Calculated properties

CoNi3 intermetallic (I4/mmm, tetragonal), on the lattice of PtNi3; r²SCAN; electronic density of states near the Fermi level (within about 0.2 eV): 1.333 states/eV per atom; spin polarisation near the Fermi level: -77.98 %; isotropic shear modulus μ (Hill approximation): 33.98 GPa; E_VRH: 91.70 GPa; c11: 98.85 GPa; c12: 93.46 GPa
VMn2GaO6 (R3), -1.6% biaxial strain in the (0001) plane; r²SCAN; electronic density of states near the Fermi level (within about 0.2 eV): 0.229 states/eV per atom; spin polarisation near the Fermi level: 100 %; maximum local spin moment: 4.113 μB; energy relative to the unstrained structure: 6.420 meV per atom; average in-plane stress (tensile positive): -6.195 GPa
Sc3AsSeS (Imm2), -1.5% biaxial strain in the (001) plane; MS-B86bl; electronic density of states near the Fermi level (within about 0.2 eV): 0.435 states/eV per atom; energy relative to the unstrained structure: 5.684 meV per atom; average in-plane stress (tensile positive): -2.735 GPa
hafnium cobalt nickel silicide HfCoNiSi2 (Cccm, orthorhombic), +2.4% biaxial strain in the (001) plane, other dimensions held; r²SCAN; electronic density of states near the Fermi level (within about 0.2 eV): 0.569 states/eV per atom; energy relative to the unstrained structure: 21.23 meV per atom; average in-plane stress (tensile positive): 10.27 GPa
Mn3Co4Sn intermetallic (P4/mmm, tetragonal); SOGGA; electronic density of states near the Fermi level (within about 0.2 eV): 0.658 states/eV per atom; spin polarisation near the Fermi level: 96.07 %; maximum local spin moment: 2.952 μB
TaFe6In intermetallic (P4/mmm, tetragonal); WC; electronic density of states near the Fermi level (within about 0.2 eV): 0.760 states/eV per atom; spin polarisation near the Fermi level: -59.89 %; maximum local spin moment: 2.116 μB
NbPd2Al intermetallic (P63/mmc, hexagonal), on the lattice of HfPd2Al; r²SCAN; electronic density of states near the Fermi level (within about 0.2 eV): 0.757 states/eV per atom
LaY4 intermetallic (Cmmm, orthorhombic); HSE06; electronic density of states near the Fermi level (within about 0.2 eV): 1.189 states/eV per atom; isotropic shear modulus μ (Hill approximation): 23.52 GPa; E_VRH: 57.67 GPa; ΔE relative to R-3m: -28.10 meV per atom; νH: 0.226; polycrystalline longitudinal sound velocity: 3.745 km/s
L21 Co2GeMn, -2% biaxial strain in the (111) plane; GGA-PBEsol; electronic density of states near the Fermi level (within about 0.2 eV): 0.309 states/eV per atom; ⟨vF⟩: 5.134 10⁵ m/s; spin polarisation near the Fermi level: 96.80 %; maximum local spin moment: 2.946 μB; energy relative to the unstrained structure: 13.76 meV per atom; average in-plane stress (tensile positive): -10.08 GPa; vs observed: unstrained Co2GeMn (Fm-3m): ordered moment 3.61 μB (for Mn, spin moment, neutron scattering)
niobium indium gallium carbide Nb4InGaC2 (P-6m2, hexagonal), -2.4% biaxial strain in the (0001) plane, other dimensions held; TM; electronic density of states near the Fermi level (within about 0.2 eV): 0.422 states/eV per atom
A15 Nb3Sn (Pm-3n); HSE12s (remark: doubtful: the cell's symmetry or starting geometry may have kept it from a lower structure); electronic density of states near the Fermi level (within about 0.2 eV): 1.259 states/eV per atom
Ru7Rh2Ni (P3m1), -4.5% biaxial strain in the (0001) plane, other dimensions held; GGA-PBEsol; electronic density of states near the Fermi level (within about 0.2 eV): 0.874 states/eV per atom; energy relative to the unstrained structure: 150.2 meV per atom; average in-plane stress (tensile positive): -46.28 GPa
barium titanium zirconium oxide BaTi2ZrO6 (P4/mmm, tetragonal); LDA; electronic density of states near the Fermi level (within about 0.2 eV): 0.482 states/eV per atom
niobium cobalt selenide NbCoSe2 (P-4m2, tetragonal), +3.6% biaxial strain in the (001) plane, other dimensions held; HSE06; electronic density of states near the Fermi level (within about 0.2 eV): 0.357 states/eV per atom; spin polarisation near the Fermi level: 24.02 %; maximum local spin moment: 1.909 μB
ScAuHg intermetallic (P4/mmm, tetragonal); HSE12s; electronic density of states near the Fermi level (within about 0.2 eV): 0.358 states/eV per atom
nickel hafnium germanide Ni2HfGe2 (I4/mmm, tetragonal); r²SCAN; electronic density of states near the Fermi level (within about 0.2 eV): 0.512 states/eV per atom